{"formula": "rhombohedral lead scandium antimonate", "sg": "R3", "xc": "DFT (r2SCAN)", "volume per atom [Å³/atom]": 17.2}